First-principles data

At the DFT (LDA) level, Sn₃Ge₃SeS₃Te₂ [No. 8] (remark: doubtful: it includes the strain energy of another functional's geometry) shows a Sn₃Ge₃Se₄Te₂–Sn₃Ge₃S₄Te₂ mixing energy (Cm endmembers as reference) of 0.071 meV/atom.